DFT results

When barium magnesium zirconium selenide (BaMgZrSe₄) (space group P4/nbm) (+1.6% biaxial strain in the (001) plane) is calculated with PBEsol, the energy relative to the unstrained cell is 2.524 meV/atom and the mean in-plane stress, positive in tension is 0.794 GPa.